First-principles data

A Na-for-Rb substitution (NaRb) in Bi3Mg4Rb (space group P4/mmm, tetragonal) (1 of 4 replaced) was studied in r2SCAN meta-GGA, where its a-axis lattice constant equals 4.796 Å, its c-axis lattice parameter equals 11.29 Å, its mean distance between the dopant and its 20 nearest neighbours equals 4.348 Å and its change in cell volume per atom equals -1.374 %.